When the point defect Cl_O (4-fold site) in Ta3TiO6 [R-3, #148] (on 1 of 24 sublattice sites) is calculated with GGA-PBEsol, the largest spin moment on one atom is 0.141 μB.

When Zr2MnIn2S6 [C2/m, #12] is calculated with DFT-LDA (remark: not the ground state), the largest spin moment on one atom is 4.213 μB.